Computed values

Q: What does r2SCAN+rVV10 give for CsEuSiS4 [P2_12_12_1]?
A: The energy of formation is -1.53 eV/atom.